Calculated properties

Within r2SCAN, rhombohedral Ba<sub>6</sub>Ni<sub>5</sub>O<sub>15</sub> [No. 155] is found to have an a of 9.931 Å and a unit-cell edge length c of 12.74 Å. As measured, Ba6Ni5O15 (R32) has a = 9.889, c = 12.867 Å.
Within MS-B86bl, yttrium hypocarbide electride is found to have a DOS within ~0.2 eV of E<sub>F</sub> of 0.807 states/eV per atom and a mean carrier speed at the Fermi energy of 2.116 10⁵ m/s.
Within rVV10, the (100) surface of ZrNb2C2 [Immm] (9.7 Å film) is found to have an electron work function of 3.7 eV.
Within mBEEF, As substituting for Sb (site 4 of 5) in Ga3Al3PSb5 [Pmm2] (1 in 10) is found to have a calculated largest energy gap near the Fermi level of 0.784 eV and a calculated gap between the highest occupied and lowest unoccupied levels of 0.784 eV.
A neutral P antisite on the Ru site (PRu) in skutterudite PrRu4P12 (34-atom host supercell) was studied in PBEsol, where its DOS within ~0.4 eV of E<sub>F</sub> equals 0.408 states/eV per atom, its electron spin polarization in an energy window around E<sub>F</sub> equals 77.58 %, its net magnetic moment of the simulation cell (spin only) equals 4.839 μ_B and its largest local magnetic moment (spin contribution) equals 2.050 μ_B.
tetragonal MnPt<sub>7</sub>Ge<sub>2</sub> [No. 139] was studied in HSE06, where its calculated VBM–CBM gap equals 0.0 eV.
The (11-20) surface of NaCuBrI [P3m1] (4.3 Å film) was studied in HSE06, where its CBM depth below vacuum equals 2.2 eV.
Within HISS+SOC, tetragonal RbMgAgTe<sub>2</sub> [No. 119] (remark: doubtful) is found to have a directionally averaged hole effective mass (harmonic mean) of 0.796 m₀.
Within PET-OMat-S (machine-learned potential), Sc2Ni3Ge [P63/mmc] is found to have a Voigt–Reuss–Hill shear modulus of 65.60 GPa, a Young's modulus E in the Hill approximation of 168.8 GPa, an elastic stiffness c11 of 237.2 GPa, an elastic stiffness c12 of 71.68 GPa, an elastic stiffness c13 of 77.81 GPa and an elastic stiffness c33 of 258.2 GPa.
Within r2SCAN, Ga4Al2AsSb5 [C2] is found to have an enthalpy of formation of -0.3 eV atom⁻¹.
Within PBEsol, trigonal TiCo<sub>6</sub>Si<sub>6</sub> [No. 162] is found to have an a of 4.806 Å and a unit-cell edge length c of 7.403 Å.
Within r2SCAN+rVV10, a neutral Pt interstitial in TiPt3Si6 [P3m1] (30-atom cell, from the pure elements) (remark: doubtful: it includes the strain energy of another functional's geometry) is found to have an E<sub>f</sub> of -0.5 eV.